interstitially incorporated Zn in amorphous Si2N2O, charge 0, mean over cells' lowest sites | r²SCAN (remark: this method missed its lab check; a learned potential made the glass; the guest binds to a flaw of the glass in some cells) | nearest-neighbor distance of Zn 2.14 Å